Calculations on the (10-10) surface of TaMoN2 in P-3m1 (7.5 Å film) with GGA-PBEsol yield a workfunction of 4.47 eV.
Calculations on a (110) slab of zinc-blende cadmium oxide (5.4 Å film) with HSE yield a calculated energy gap of 1.95 eV. In the lab, bulk CdO (Fm-3m) shows an optical gap of 2.2 eV.
Calculations on CrCuGe2O6 in No. 146 with LDA+U yield a maximum site-projected spin moment of 2.987 μB.
With r²SCAN, we obtain for a (110) slab of SiO2 (silica) in No. 20 (4.3 Å film) (remark: doubtful: it includes the strain energy of another functional's geometry) a γ_surf of 0.68 J m⁻². Experimentally, SiO2 (phase not stated) has a mean surface energy of 0.287 J/m² (surface free energy in vacuo).
With PET-MAD-S 1.6 (machine-learned potential), we obtain for PbGe3 in P3m1 an average volume per atom of 27.6 Å^3/atom.
With revPBE+D3(BJ), we obtain for the (100) surface of GeSiO4 in Pmn21 (7.0 Å film) (remark: doubtful: it includes the strain energy of another functional's geometry) a γ_surf of 2.72 J m⁻².
Calculations on FeGe2TaO6 in No. 225 with r²SCAN yield a maximum site-projected spin moment of 2.316 μB.
With r²SCAN, we obtain for a (100) slab of AlGaAs2 in No. 31 (8.1 Å film) a conduction band minimum below the vacuum level of 4.03 eV.
Calculations on a (110) slab of GaMg2Li in No. 225 (4.6 Å film) with r²SCAN (remark: doubtful) yield a N(E) within ~0.2 eV of EF of 0.251 states/eV per atom.
Calculations on the point defect Sb_i⁰ in Al4As3Sb in No. 8 (under +1.2% of biaxial strain in the (10-10) plane (on the ordered crystal's own axes), 32-atom cell, from the pure elements) with GGA-PBEsol (remark: doubtful) yield a defect formation energy of 2.86 eV.
Calculations on a (0001) slab of hexagonal diamond silicon in No. 194 (9.5 Å film, hydrogen-capped) with HSE06@PBE yield a calculated minimum direct band gap of 2.172 eV. Experimentally, bulk Si (Fd-3m) has a smallest direct gap of 3.5 eV (298 K, at zone centre).
Calculations on the (110) surface of GeSi3 in Cmcm (19.0 Å film, hydrogen-capped) with GGA-PBE yield a calculated energy gap of 0.73 eV.
With GGA-PBEsol, we obtain for a (100) slab of β-mercury (13.3 Å film) a workfunction of 4.63 eV. In experiments on Hg (solid), the work function is 4.49 eV (bulk, stated for liquid or solid).
With RPBE, we obtain for NbTaN2 in No. 7 a directional harmonic mean hole mass ⟨1/mh*⟩⁻¹ of 0.180 mₑ and an energy relative to the composition-weighted average of NbN and TaN in their I41md forms of -3.651 meV atom⁻¹.
Calculations on Cu2NiCo in No. 8 with AM05 (remark: doubtful: it includes the strain energy of another functional's geometry) yield a ΔEf of 0.11 eV per atom.
Calculations on a (100) slab of Cd2SSe in No. 129 (8.0 Å film) with r²SCAN yield a γ_surf of 0.38 J m⁻².